Calculated properties

1. Cl2HgO2PbSr in No. 8: r²SCAN electron mass (at 4° from the normal to the ab plane) 0.64 m_e, electron mass (along b) 0.69 m_e, electron mass (at 4° from a) 1.3 m_e
2. YSc in Pnma: r²SCAN nearest neighbours (Y–Sc) 3.39 Å
3. SrNb(PO4)2 in C2/m: r²SCAN Neel temperature 6.4 K, mean field temperature 39 K, Curie Weiss temperature -38 K
4. NH4CN7 in No. 4: r²SCAN+rVV10 mean Bader basin volume (C) 5.1 Å³, mean Bader basin volume (H) 2.7 Å³, mean Bader basin volume (N) 13.5 Å³